Calculated properties

rVV10 gives a neutral Bi-on-Te antisite (next to 2 Bi and 1 Sb) in Bi5SbS4Te5 in P1 (30-atom cell, from the pure elements) a formation energy E_f of 0.56 eV.
DFT (LDA) predicts that neutral S_Se (site 1 of 6) in HfSSe3Sn in P3m1 (36-atom host supercell, chemical potentials taken from the elemental phases) (remark: doubtful: it includes the strain energy of another functional's geometry) has a formation energy E_f of -0.25 eV.